trigonal BiGaTeO6 (P321); r²SCAN; heat of formation: -1.43 eV/atom
Mg8Tl (I4/mmm); r²SCAN; heat of formation: -0.01 eV/atom
tetragonal In (I4/mmm), treated as non-magnetic; r²SCAN; heat of formation: 0.00 eV/atom
Pd3Te (I-4); r²SCAN; heat of formation: -0.24 eV/atom
SrAg2Bi2 (P4/nmm); r2SCAN+rVV10; heat of formation: -0.37 eV/atom
Y6Fe2In (Immm); r²SCAN; heat of formation: -0.14 eV/atom
Yb4Bi3 (I-43d); r2SCAN+rVV10; heat of formation: -1.07 eV/atom
L12 LaPd3; r²SCAN; heat of formation: -0.82 eV/atom
cubic ordered AcCd0.5Zn0.5 (Fm-3m); r²SCAN; heat of formation: -0.29 eV/atom
MnCo5Ga2 (P4/mmm); r²SCAN; heat of formation: -0.15 eV/atom
Sn3GeO5 (P21); HSE06; heat of formation: -1.34 eV/atom
tetragonal Y2MgNi2 (P4/mbm); r²SCAN; heat of formation: -0.32 eV/atom